## RuRh2Co (P4/mmm), (110)-oriented surface, t_film = 7.5 Å
r2SCAN results
remark: doubtful
surface energy: 2.66 J/m^2

## MgScGa (Pnma), (001)-oriented surface, t_film = 8.3 Å
LDA results
remark: doubtful: it includes the strain energy of another functional's geometry
surface energy: 1.46 J/m^2

## TaMo10 (C2/m), (100)-oriented surface, t_film = 11.2 Å
HSE06 results
remark: doubtful: it includes the strain energy of another functional's geometry
surface energy: 3.63 J/m^2

## PdZn3 (I4/mmm), (100) surface, 9.2 Å film
optB88-vdW results
remark: doubtful: it includes the strain energy of another functional's geometry
surface energy: 1.30 J/m^2

## Mo3N2 (R-3c), (10-11)-oriented surface, t_film = 4.2 Å
r2SCAN+SOC results
remark: doubtful: it includes the strain energy of another functional's geometry
surface energy: 2.07 J/m^2

## La2ZnCrO6 (R-3), (11-20)-oriented surface, t_film = 8.3 Å
r2SCAN+rVV10 results
remark: doubtful: it includes the strain energy of another functional's geometry
surface energy: 1.23 J/m^2

## FeSeS (P21/c), (010)-oriented surface, t_film = 8.3 Å
PET-OMat-S (machine-learned potential) results
surface energy: 0.92 J/m^2

## YCr2O6 (P-31m), (11-20)-oriented surface, t_film = 9.8 Å
PET-OMat-S (machine-learned potential) results
surface energy: 0.33 J/m^2

## MgSnFeF6 (C2), (100)-oriented surface, t_film = 5.3 Å
r2SCAN results
surface energy: 0.38 J/m^2

## ScNiP (Pnma), (100) surface, 12.5 Å film
PET-OMat-S (machine-learned potential) results
surface energy: 1.90 J/m^2

## Hf3Zr2C2N3 (I4mm), (110)-oriented surface, t_film = 9.1 Å
SOGGA results
remark: doubtful: it includes the strain energy of another functional's geometry
surface energy: 1.81 J/m^2

## Ba3ZnN2O (P4/mmm), (110)-oriented surface, t_film = 8.6 Å
SevenNet-0+D3(BJ) (machine-learned potential) results
surface energy: 0.47 J/m^2

## orthorhombic PtSi (Pnma), (110) surface, 7.6 Å film
r2SCAN+SOC results
remark: doubtful: it includes the strain energy of another functional's geometry
surface energy: 1.54 J/m^2

## Ag3Cu2 (I4/mmm), (110)-oriented surface, t_film = 7.9 Å
HSE12s results
remark: doubtful: it includes the strain energy of another functional's geometry
surface energy: 0.91 J/m^2

## Rb2Na3Br5 (C2/m), (010)-oriented surface, t_film = 4.5 Å
PET-OMat-S (machine-learned potential) results
surface energy: 0.13 J/m^2

## CdZn4S3Se2 (I-4m2), (100)-oriented surface, t_film = 7.8 Å
vdW-DF2 results
remark: doubtful: it includes the strain energy of another functional's geometry
surface energy: 0.39 J/m^2

## Pd2Ni (I4/mmm), (100)-oriented surface, t_film = 4.1 Å
SevenNet-0 (machine-learned potential) results
surface energy: 1.60 J/m^2

## BaCaBiBr (R-3m), (10-11) surface, 4.5 Å film
PET-MAD-S 1.6 (machine-learned potential) results
surface energy: 0.42 J/m^2

## YFe2BSi (I4mm), (100)-oriented surface, t_film = 3.7 Å
r2SCAN results
surface energy: 1.92 J/m^2

## NbVO5 (P4/nmm), (100)-oriented surface, t_film = 10.2 Å
SevenNet-l3i5+D3(BJ) (machine-learned potential) results
surface energy: 0.82 J/m^2

## Ir3InAl2 (P4/mmm), (110)-oriented surface, t_film = 8.4 Å
HSE06 results
remark: doubtful: it includes the strain energy of another functional's geometry
surface energy: 2.14 J/m^2

## TaMo3 (C2/m), (100)-oriented surface, t_film = 7.9 Å
HSE06 results
remark: doubtful: it includes the strain energy of another functional's geometry
surface energy: 3.71 J/m^2

## SrCo2PAs (I4mm), (100) surface, 5.7 Å film
r2SCAN results
remark: doubtful: it includes the strain energy of another functional's geometry
surface energy: 1.35 J/m^2

## TiNb3 (Fm-3m), (110) surface, 9.2 Å film
r2SCAN+SOC results
surface energy: 2.10 J/m^2